Ba2RhO5 (Pnma); HSE06; calculated least direct gap: 1.63 eV